When SrRhZn (space group P4/nmm) is calculated with r2SCAN, the bulk resistivity times mean free path along the axis where the product is largest is 30.2 ×10⁻¹⁶ Ω m².
When BaCaIr2Si2 (space group P4mm) is calculated with r²SCAN+rVV10, the bulk resistivity times mean free path along the axis where the product is largest is 25.5 ×10⁻¹⁶ Ω m² and the charge-current spin polarization P_j is -11 %.
We ran r2SCAN on NiRh3Ir3 (space group P63/m) and found that its bulk resistivity times mean free path along the axis where the product is largest is 15.5 ×10⁻¹⁶ Ω m² and its charge-current spin polarization P_j is -30 %.
We ran r2SCAN on Pd4Au3Zn2 (space group C2/m) and found that its bulk resistivity times mean free path along the axis where the product is largest is 17.5 ×10⁻¹⁶ Ω m².